chlorine-passivated Si(100)-2×1 surface with a single Cl on every dimer atom, surface Cl atom (bonded to Si; 1.7 Å below the adsorbate-free surface's top heavy atom) beside intact adsorbed RuO4, adsorbate coverage of 0.85 per nm²
functional: r2SCAN+rVV10
remark: at best metastable, as a reacted form is lower; a bond of the surface opens
internuclear distance of the chlorine-silicon bond: 2.11 angstrom

niobium disilicide (space group P6$_4$22), (10-11) face, outer planes as cut: Nb/NbSi/Si/Si at depths of 0.0/0.6/1.1/1.7 Å
functional: RPBE//rev-vdW-DF2
remark: not checked against measurements
surface energy per unit area (at mid-range chemical potentials): 2.6 J/m²

CaNiIn$_4$ (space group Cmcm), r2SCAN-relaxed structure, a < c < b
functional: LAK + Boltzmann transport with a constant mean free path
remark: the same calculation in r2SCAN missed its lab check
apparent carrier density 1/(e·abs(⟨R$_H$⟩)) at 295 K: 3.20 ×10²² cm⁻³
μ$_{Hall}$/ℓ (T = 295 K, MFP ℓ in nm): 1.19 cm2/V·s

gas-phase ion-pair formation e⁻ + acnac → CH3NCCHC(O)CH3⁺ + CH3⁻ + e⁻, parent molecule: the neutral radical of the 4-methylamino-3-penten-2-onato ligand
functional: CCSD(T)//ωB97X-D3(BJ)
remark: not checked against measurements
thermochemical threshold at 0 K: 9.63 eV

bare molybdenum(110), reaction Mo(NtBu)2(NMe2)2 → Mo(NtBu)(NMe2)2* + NtBu* (Mo(NtBu)2(NMe2)2 = bis(tert-butylimido)bis(dimethylamido)molybdenum) at a full inhibitor layer of butanal (bound by butanal → C4H7O* + ½ H2; 5.9 per nm²), lateral cell area 1.54 nm², under 10 Pa of gas
functional: transition-state theory on r2SCAN+rVV10
remark: not checked against measurements; a structure isn't fully relaxed; a surface atom is drawn up, over an unknown barrier; from a constrained structure, not a true saddle; its electronic state is in doubt; the final products' energy is unknown; the inhibitors move aside, over an unknown barrier; with estimated vibrations
log10 of the net turnover frequency in s⁻¹ at 150 °C, neglecting competing reactions: -70.6
log10 of the net turnover frequency in s⁻¹ at 250 °C, neglecting competing reactions: -58.3
log10 of the net turnover frequency in s⁻¹ at 350 °C, neglecting competing reactions: -50.0

beta-gallium sesquioxide (space group C2/m), substitutional Cu impurity at the Ga site (CuGa), charge 0, spin 1, on the Ga site with 6 O at a mean 2.00 Å, about Cs symmetry, nucleus: Ga with 6 O at 1.94 to 2.08 Å, 3.04 Å from the atom with the most spin, mean of 2 alike
functional: r2SCAN on HSE06 geometries
⁶⁹Ga quadrupole coupling constant: 10.5 MHz
spin-up minus spin-down electron count in the atom's Voronoi cell: -0.001 electrons

amorphous TiO$_2$ with 4.1 OH per 100 Å² of surface, reaction O-[C5H13O2Si]* + MoO2Cl2 → O-MoOCl2(O[C5H13O2Si])* at a full inhibitor layer of trimethoxy(propyl)silane (bound by Si(nPr)(OMe)3 + H* → SiC5H13O2* + CH4O; 2.0 per nm²), lateral cell area 1.46 nm², under 10 Pa of gas
functional: transition-state theory on rev-vdW-DF2//r2SCAN+rVV10
remark: not checked against measurements; an unconfirmed saddle; one patch of a glass that a learned potential made; the product can fall back, so it assumes a further step that takes 1 s; with estimated vibrations
log10 of the net turnover frequency in s⁻¹ at 250 °C, neglecting competing reactions: -10.0
log10 of the net turnover frequency in s⁻¹ at 400 °C, neglecting competing reactions: -10.9
log10 of the net turnover frequency in s⁻¹ at 550 °C, neglecting competing reactions: -11.4

Ce-doped m-HfO$_2$ (P21/c), 6.25 cat% Ce, epitaxially strained to the (111) plane of the polar phase at 0% biaxial strain, in its own lowest-energy orientation, single Hf$_{30}$Ce$_2$O$_{64}$ SQS
functional: r2SCAN+rVV10
remark: the monoclinic phase is strongly distorted
average Bader charge of Ce: 2.42 e
average Bader charge of Hf: 2.73 e
average Bader charge of O: -1.36 e

bond scission in SiCl$_3$I* yielding SiCl$_3$* + I* on TiSi$_2$(111) (Strukturbericht C54, Si-terminated, 8.8 preadsorbed Si* per nm²), slab cell with a surface area of 1.36 nm²
functional: r2SCAN+rVV10//rev-vdW-DF2
remark: the same calculation in rev-vdW-DF2 missed its lab check on clean surfaces' barriers
reaction barrier measured from the adsorbed reactant: 0.52 eV
activation energy of the reverse reaction from the separately adsorbed products: 1.43 eV
E$_{TS}$ − E(gas-phase reactant): 0.03 eV

I* + NH$_3$* → HI* + NH$_2$* on Al-terminated Al$_3$Ta(110)
functional: rev-vdW-DF2
N–H distance in the transition state, breaking bond: 1.71 angstrom
transition-state H–I distance for the bond being formed: 1.75 angstrom
TS imaginary mode frequency with a frozen slab (absolute value): 367 cm^-1
net adsorbate charge at the transition state from Bader analysis: -0.86 e
ZPE correction to the forward barrier: -0.18 eV

five-coordinate site of α-AlF$_3$(01-12), ligand transfer F* + TiCl4 → Cl* + TiFCl3, which hands Cl to a top Al atom (originally bonded to 5 F), 1.92 nm² slab cell
functional: r2SCAN+rVV10
remark: the saddle may be that of another motion
ZPE(TS) − ZPE(adsorbed state): -0.01 eV
ΔZPE‡ (separated reactants → TS): 0.02 eV

Co(0001) at full monolayer H* coverage on fcc sites, reaction SiMe3(NMe2) → C5H14NSi* + H* (by C-H scission; SiMe3(NMe2) = (dimethylamino)trimethylsilane), lateral cell area 0.84 nm², under 10 Pa of gas
functional: transition-state theory on optB88-vdW//r2SCAN+rVV10
remark: r2SCAN+rVV10 missed its lab check on sticking probabilities; another reaction may be faster; its electronic state is in doubt
log10 of the rate constant of the reverse reaction in s⁻¹ at 250 °C: 10.0

magnesium monoxide (space group Fm-3m), substitutional Gd impurity at the Mg site (GdMg), charge state +1
functional: PBEsol
direction-independent on-site spring constant k of gadolinium: 23.0 eV/Å²

unsupported 6-cation-layer ZrO$_2$ (100) slab cleaved from the antipolar Pbca phase, ε$_∥$ = -3% (biaxial), both faces clean, (hkl) in the 10.1 × 5.3 × 5.1 Å setting
functional: r2SCAN+rVV10
remark: not checked against measurements
average Bader charge on the cations of cation plane 1, counting inwards from the surface (mean of the two sides): 2.60 e
average Bader charge on the cations of cation plane 2, counting inwards from the surface (mean of the two sides): 2.66 e
average Bader charge on the cations of cation plane 3, counting inwards from the surface (mean of the two sides): 2.68 e

wurtzite aluminium nitride, interstitial Fe (Fe$_{i}$), defect charge +1, spin magnetic moment 3 μ$_B$
functional: PBEsol
separation between the iron atom and each of its 3 nearest nitrogen atoms: 2.03 angstrom
Fe–N bond-stretching stiffness for each of the 3 N atoms closest to Fe: 6.9 eV/Å²
separation between the iron atom and each of its 3 nearest aluminum atoms: 2.25 angstrom
Fe–Al bond-stretching stiffness for each of the 3 Al atoms closest to Fe: 9.3 eV/Å²
distance from Fe to each of its 4th through 6th closest Al neighbors: 2.41 angstrom
bond-stretching force constant k between Fe and its 4th through 6th closest Al atoms: 5.2 eV/Å²

organosilica glass (SiCOH) with Si:CH3 = 3:1 (model composition Si$_{30}$C$_{10}$O$_{55}$H$_{30}$), reaction Si-CH3 + NH3 → Si-NH2 + CH4 of one molecule with one Si-CH3 bond, single site chosen for a low-energy product: bond length 1.83 Å, Si under attack with 3 O and 1 C neighbors, departing C with 3 H and 1 Si neighbors and angles to the bond of 109°, 112° and 113°
functional: r2SCAN+rVV10
remark: barely checked against measurements; the glass is a bond-switching model; probably about 0.2 eV too low, to judge by coupled cluster on molecules
E(TS) − E(free molecule) − E(empty glass): 1.99 eV
activation energy relative to the molecule's lowest-energy state next to the bond: 2.03 eV

CaHfO$_3$ (perovskite), biaxially strained (111) film, ε = 0%, space group P21/c
functional: r2SCAN+rVV10
remark: not checked against measurements
average Ca–ligand bond length: 2.453 angstrom
min. Ca bond length: 2.335 angstrom
effective CN of Ca atoms: 6.4
maximum Ca displacement from the ideal position: 0.28 angstrom
average Hf–ligand bond length: 2.081 angstrom
min. Hf bond length: 2.076 angstrom

bare TiN(100), reaction Ru(EtCp)2 → C14H17Ru* + H* (by C-H scission, on the surface's metal atoms; Ru(EtCp)2 = bis(ethylcyclopentadienyl)ruthenium) at a full inhibitor layer of bis(dimethylamino)dimethylsilane (bound by SiMe2(NMe2)2 → SiC4H12N* + C2H6N*; 1.1 per nm²), 1.78 nm² cell, gas at 10 Pa
functional: transition-state theory on r2SCAN+rVV10
remark: not checked against measurements; from a constrained structure, not a true saddle; with estimated vibrations
Arrhenius activation energy E$_a$ with the adsorbed state as initial state, T = 250 °C: 1.48 eV
log10 of the forward prefactor in s⁻¹ at 250 °C, with the adsorbed state as the initial state: 13.5
log10[k(250 °C)/s⁻¹] for the adsorbed precursor state reacting: -0.8
log10 of the reaction probability at 250 °C: -12.6

gaseous BiPh, name: phenylbismuth
functional: ωB97M-V//ωB97X-D3(BJ)
bismuth 6p content of the orbital vacated by vertical electron removal: 85 %
carbon 2p content of the orbital vacated by vertical electron removal: 14 %
√⟨r²⟩ of the orbital emptied upon vertical ionization: 2.1 angstrom

O_i point defect near the interface of a-SiO$_2$ on a-InGaZnO$_4$, 1.7 Å into the amorphous InGaZnO4 from interface 2, bonded to 1 O at charge +2, bonded to 1 Ga + 1 In + 1 Zn at charge -2
functional: r2SCAN
remark: one site in one model; a metastable level in HSE06; the glass itself may hold the carrier; not converged with the cell's size; the same calculation in HSE06 missed its lab check
E$_t$ − E$_v$ (0/-1), a-InGaZnO$_4$: 1.35 eV
E$_t$ − E$_v$ (-1/-2), a-InGaZnO$_4$: 0.70 eV

Mo$_3$Al (space group Pm-3n), F bound to the Al vacancy, nearest neighbors of F: 5 Mo
functional: r2SCAN
remark: not checked against measurements
vacancy trapping energy of interstitial fluorine neglecting zero-point energy (positive when trapping is favorable): 2.59 eV
vacancy trapping energy of interstitial fluorine with zero-point correction (positive when trapping is favorable): 2.62 eV

gas-phase reaction Co(CO)2(NO)(PMe3) → Co(CO)(NO)(PMe3) + CO
functional: ωB97M-V//PBE0-D3(BJ)
remark: this method missed its lab check; the functionals disagree widely; spin-contaminated
BDE_298: 123.1 kJ mol⁻¹
reaction Gibbs free energy at 298 K and 1 bar: 72 kJ mol⁻¹
reaction Gibbs free energy at 500 K and 1 bar: 37 kJ mol⁻¹
reaction Gibbs free energy at 700 K and 1 bar: 1 kJ mol⁻¹

saddle point for the gas-phase Al(CH$_3$)$_2$Cl + SiH$_4$ → Al(SiH$_3$)(CH$_3$)Cl + CH$_4$ silylation reaction, via the spin-singlet route
functional: ωB97X-D3(BJ)
imaginary frequency magnitude: 1417 cm^-1
Al–H bond length (additional bond between the reactants): 1.65 angstrom
MBO(Al–H) for the additional bond between reactants 1 and 2: 0.30
net Hirshfeld charge on the first reactant moiety: 0.00 e

gaseous VOCl, name: chlorooxovanadium
functional: ωB97X-D3(BJ)
ω$_{harm}$ (mode 1 of 3, numbered by increasing wavenumber): 88 cm^-1
ω$_{harm}$ (mode 2 of 3, numbered by increasing wavenumber): 401 cm^-1
ω$_{harm}$ (mode 3 of 3, numbered by increasing wavenumber): 1108 cm^-1

capture of a free electron by vapor-phase TiCl$_4$(CO) with dissociation to TiCl$_4$⁻ + CO
functional: r2SCAN-D4//ωB97X-D3(BJ)
remark: not checked against measurements
thermochemical threshold at 0 K: -2.42 eV

gaseous SiPhF2⁻, singlet, anion of: difluoro(phenyl)silicon
functional: ωB97X-D3(BJ)
net Hirshfeld charge on the Si atom: -0.04 e
Hirshfeld charge on the phenyl ligand: -0.39 e
Hirshfeld net atomic charge on each fluorine: -0.29 e

gaseous GaOBr⁺, doublet, cation of: bromooxogallium
functional: ωB97X-D3(BJ)
ω$_{harm}$ (mode 1 of 4, numbered by increasing wavenumber): 129 cm^-1
ω$_{harm}$ (mode 2 of 4, numbered by increasing wavenumber): 134 cm^-1
ω$_{harm}$ (mode 3 of 4, numbered by increasing wavenumber): 366 cm^-1
ω$_{harm}$ (mode 4 of 4, numbered by increasing wavenumber): 776 cm^-1

vapor-phase ligand metathesis of ScBr$_3$ with AlH$_3$ giving ScHBr$_2$ and AlH$_2$Br
functional: collision-limit rate theory on PW6B95-D3(BJ)//ωB97X-D3(BJ)
remark: not checked against measurements; no saddle was found, and the real rate may be far lower; the pair may be trapped as a complex
log10 of an upper bound on the high-pressure-limit rate coefficient in cm³ molecule⁻¹ s⁻¹ at 100 °C: -16.6
log10 of an upper bound on the high-pressure-limit rate coefficient in cm³ molecule⁻¹ s⁻¹ at 200 °C: -14.7
log10 of an upper bound on the high-pressure-limit rate coefficient in cm³ molecule⁻¹ s⁻¹ at 300 °C: -13.4
log10 of an upper bound on the high-pressure-limit rate coefficient in cm³ molecule⁻¹ s⁻¹ at 400 °C: -12.4

CH3 adsorbed on Al-terminated RuAl(100)
functional: RPBE//rev-vdW-DF2
remark: the same calculation in rev-vdW-DF2 missed its lab check
adsorption energy E$_{ads}$ (negative = bound): -2.03 eV
formation energy relative to CH$_4$(g) and H$_2$(g): 0.34 eV

O vacancy near the interface of the (001) face of monoclinic ZrO$_2$ on amorphous SiO$_2$, m-ZrO$_2$, 5.9 Å from interface 1, 3×Zr coordination
functional: HISS
remark: one site in one model; shallow levels aren't counted
most stable charge state for E$_F$ at the valence band maximum of monoclinic ZrO$_2$: 2 e
stable q for E$_F$ = CBM of monoclinic ZrO$_2$: -1 e

CCl$_2$CCl + Cl⁻ channel of DEA to gaseous C$_2$Cl$_4$, parent molecule: tetrachloroethylene
functional: PBE0-D3(BJ)//ωB97X-D3(BJ)
remark: not checked against measurements
thermochemical threshold at 0 K: 0.25 eV

amorphous In-Ga-Zn-O (In:Ga:Zn = 1:1:2), Zn atom (bonded to 4 O; to 5 O without the defect; 2.35 Å from the defect) at an O vacancy holding one H (charge -1; as H on metal; the missing O was bonded to 2 In and 2 Zn; nearest metals In at 1.7 Å, Zn at 1.9 Å, Zn at 2.0 Å, Zn at 2.6 Å and Zn at 3.3 Å)
functional: r2SCAN
remark: such values missed their lab check; a learned potential made the glass; it may ionize in a larger cell; metals trap two of the electrons, and in HSE06 such forms are almost never as stable as charge +1; includes a lasting rearrangement of the glass
⁶⁷Zn C_Q: 30.9 MHz
quadrupole asymmetry parameter η: 0.63